CuInO2 (space group R3m), (11-20) surface, film thickness 3.5 Å | PET-MAD-S 1.6 (machine-learned potential) | surface energy γ 0.70 J/m²
IrPd2NiGe2 (space group P2_1/m), (010) surface, film thickness 3.8 Å | rVV10 (remark: doubtful: it includes the strain energy of another functional's geometry) | surface energy γ 1.52 J/m²
MoP2 (space group C2/m), (100) surface, film thickness 7.4 Å | DFT (PBE) (remark: doubtful: it includes the strain energy of another functional's geometry) | surface energy γ 1.54 J/m²
CuPt-ordered Ga2PAs, (11-20) surface, film thickness 3.9 Å | PBE+D3(BJ) | surface energy γ 0.73 J/m²
LaSO (space group Cmce), (110) surface, film thickness 10.7 Å | DFT (PBEsol) | surface energy γ 0.97 J/m²
AuAlGa (space group F-43m), (110) surface, film thickness 8.5 Å | r2SCAN+D3(BJ) (remark: doubtful: it includes the strain energy of another functional's geometry) | surface energy γ 1.34 J/m²
HfTiN (space group Cmmm), (010) surface, film thickness 11.2 Å | DFT (PBEsol) | surface energy γ 2.84 J/m²
CsCNS (space group Pnma), (100) surface, film thickness 4.1 Å | DFT (PBE) | surface energy γ 0.07 J/m²
PdNiIn3 (space group P3m1), (11-20) surface, 4.4 Å film | revPBE (remark: doubtful: it includes the strain energy of another functional's geometry) | surface energy γ 0.77 J/m²
ScInN2 (space group C2/m), (010) surface, film thickness 6.5 Å | DFT (PBEsol) (remark: doubtful: it includes the strain energy of another functional's geometry) | surface energy γ 2.19 J/m²
ZrSi2 (space group Cmcm), (001) surface, 5.5 Å film | PET-OMat-S (machine-learned potential) | surface energy γ 1.62 J/m²
HfSiO4 (space group F-43m), (110) surface, 5.8 Å film | MACE-MPA-0 (machine-learned potential) | surface energy γ 1.39 J/m²